DFT results

r²SCAN molecular dynamics predicts that a struck B lattice atom in BN (boron nitride) (F-43m) (bonded to 4 N, 184-atom cell at 0 K, kicked about 3° off [100], 53° from pointing at a bonded neighbour, on a line that passes 0.2 Å from the B atom 3.6 Å ahead) has a max. KE of any other atom (E_PKA = 11.9 eV) of 1.4 eV, a max. KE of any other atom (E_PKA = 14.3 eV) of 1.1 eV, a max. KE of any other atom (E_PKA = 17.2 eV) of 0.9 eV, a max. KE of any other atom (E_PKA = 20.6 eV) of 1.0 eV, a max. KE of any other atom (E_PKA = 24.8 eV) of 2.6 eV and a max. KE of any other atom (E_PKA = 29.7 eV) of 8.0 eV.